Computed values

[LDA] SiC (P3m1), N substituting for C (site 5 of 5), 1 in 20: calculated max. energy gap near EF = 1.619 eV, calculated HOMO-LUMO gap = 0.000 eV; vs observed: undoped SiC (phase not stated): band gap = 3.23 eV (one of several polytypes)
[r²SCAN] Cd8S4SeTe3 (Pm), As substituting for S (site 2 of 4), 1 in 8: cell parameter a = 10.50 angstrom, cell parameter along the b axis = 4.270 angstrom, c-axis lattice parameter = 10.50 angstrom, average distance from the impurity site to the 4 nearest atoms = 2.585 angstrom, atomic volume change ΔΩ/Ω0 = 0.280 %
[LDA] (110) manganese mononitride surface (I4/m), thickness t = 5.3 Å (remark: doubtful: it includes the strain energy of another functional's geometry): surface energy = 1.14 J m-2
[vdW-DF3-opt2] C5Ta2WZr2 (C2/m): density of electronic states g(E) within roughly 0.2 eV on either side of the Fermi level = 0.345 states/eV per atom